First-principles data

Calculations on ZrCoCuZn (F4̄3m) with PBEsol+SOC yield an electronic density of states near the Fermi level (within about 0.2 eV) of 0.853 states/eV per atom, a maximum site-projected spin moment of 0.420 μ_B and a largest orbital moment magnitude on any atom of 0.028 μ_B.